{"formula": "CsKCdPb", "sg": "Ama2", "xc": "PBEsol", "polycrystalline shear modulus in the Voigt-Reuss-Hill approximation [GPa]": 5.65, "E_Hill [GPa]": 14.75, "Poisson's ratio from the Hill-averaged bulk and shear moduli": 0.305, "longitudinal sound speed in the polycrystalline material [km/s]": 2.030, "polycrystalline transverse sound velocity [km/s]": 1.076}